{"formula": "Mg2Hg4Se5Te", "sg": "P3m1", "xc": "r²SCAN+SOC", "formation energy per atom [eV/atom]": -0.63}
{"formula": "ScLiK2I5Br", "sg": "Cm, No. 8", "xc": "r²SCAN", "formation energy per atom [eV/atom]": -1.72}
{"formula": "BaSrSn", "sg": "P4/nmm", "xc": "optB88-vdW", "remark": "doubtful: it includes the strain energy of another functional's geometry", "formation energy per atom [eV/atom]": -0.67}
{"formula": "MoSnS2Se2", "sg": "P-6m2, No. 187", "xc": "rVV10", "formation energy per atom [eV/atom]": -0.37}
{"formula": "CdSiPSb", "sg": "I212121, No. 24", "xc": "LDA", "formation energy per atom [eV/atom]": 0.00}
{"formula": "Si3Sb4", "sg": "P63/m, No. 176", "xc": "PBEsol", "formation energy per atom [eV/atom]": 0.39}
{"formula": "HfTiSb", "sg": "I4/mmm, No. 139", "xc": "r²SCAN", "formation energy per atom [eV/atom]": -0.45}
{"formula": "InCu3", "sg": "I4/mmm, No. 139", "xc": "r²SCAN+rVV10", "formation energy per atom [eV/atom]": 0.00}
{"formula": "AlZnLa", "sg": "Ima2, No. 46", "xc": "HSE06", "remark": "doubtful: it includes the strain energy of another functional's geometry", "formation energy per atom [eV/atom]": -0.50}
{"formula": "Zn4Pt3Rh", "sg": "P4/mmm, No. 123", "xc": "PET-OMat-S (machine-learned potential)", "formation energy per atom [eV/atom]": -0.53}
{"formula": "IrLiK2H6", "sg": "P-3m1, No. 164", "xc": "r²SCAN", "formation energy per atom [eV/atom]": -0.53}
{"formula": "IrCr7", "sg": "I4/mmm, No. 139", "xc": "AM05", "remark": "doubtful: it includes the strain energy of another functional's geometry", "formation energy per atom [eV/atom]": 0.17}
{"formula": "Zn2Al2Se5", "sg": "P-3m1", "xc": "r²SCAN+D3(BJ)", "formation energy per atom [eV/atom]": -0.80}
{"formula": "Zn4TeSeCl4", "sg": "C2/m, No. 12", "xc": "HSE06+D3(BJ)", "remark": "doubtful: it relaxed to a cell whose proportions differ from the given one's by over 8%", "formation energy per atom [eV/atom]": -0.88}
{"formula": "CdTlSbCl6", "sg": "P312, No. 149", "xc": "PBEsol", "formation energy per atom [eV/atom]": -1.02}
{"formula": "MoNi2", "sg": "Cmcm", "xc": "SevenNet-l3i5 (machine-learned potential)", "formation energy per atom [eV/atom]": -0.14}